Calculated properties

PBE0 run on RhBO3 in R-3c finished: εs = 7.0
DFT (r2SCAN) run on ZrSnO4 (zirconium tin oxide) in P2/c, monoclinic finished: εs = 18.2
DFT (r2SCAN) run on AgZnGaS3 in Cm finished: εs = 9.0
r2SCANh run on monoclinic rubidium molybdate finished: εs = 6.4
r2SCAN+rVV10 run on Na2ZnGeO4 in Pc finished: εs = 6.0
DFT (r2SCAN) run on BaGeS3 in P21/c, monoclinic finished: εs = 12.8
hybrid DFT (HSE06) run on HfSi2O6 in C2/c, monoclinic finished: εs = 6.9
r2SCAN, with HSE06's ε∞ run on PaV3O6 (protactinium vanadium oxide) in R3, rhombohedral finished: εs = 18.5
B3LYP run on KAlTe2 in I4/mcm finished: εs = 9.8
hybrid DFT (HSE06) run on BaAlBO4 in Cm, monoclinic finished: εs = 9.6
DFT (r2SCAN) run on Lu6TeO12 in R-3, rhombohedral finished: εs = 14.5